First-principles data

At the r2SCAN level, a (100) slab of Cs$_2$VF$_4$ (I4/mmm) (6.3 Å thick layer) (remark: not the ground state) shows a max. atomic spin moment m$_s$ of 2.416 μ_B.
At the MS2 level, Ag substituting for Si (site 1 of 2) in 4H-SiC (P63mc) (6.25% Ag) shows a max. atomic spin moment m$_s$ of 0.151 μ_B.
At the r2SCAN level, a neutral calcium-on-bismuth antisite defect (site 2 of 2) in Ca$_8$AuBi$_5$ (I$\bar{4}$) (supercell of 28 atoms) shows a max. atomic spin moment m$_s$ of 0.078 μ_B.
At the r2SCAN+rVV10 level, As substituting for Sn (6-fold site) in Sn3F8 (P21/c) (1 in 12) (remark: doubtful: differences from other cells or methods may come from unequal k-meshes, smearings or other settings) shows a max. atomic spin moment m$_s$ of 0.212 μ_B.
At the rev-vdW-DF2 level, LiCuRuBr$_6$ (R3) shows a max. atomic spin moment m$_s$ of 0.942 μ_B and a ΔE$_{mix}$ vs. R$\bar{3}$ Li$_2$RuBr$_6$ and R$\bar{3}$ Cu$_2$RuBr$_6$ of -12.89 meV per atom.
According to r2SCAN, a (100) slab of NaNpCO$_5$ (Pmn2$_1$) (4.9 Å thick layer) has a max. atomic spin moment m$_s$ of 2.149 μ_B.
At the HISS level, U$_2$TlSe$_6$ (Immm) shows a max. atomic spin moment m$_s$ of 1.893 μ_B.
According to HSE06, Li$_2$NiO$_2$ (P$\bar{3}$m1) has a max. atomic spin moment m$_s$ of 1.690 μ_B.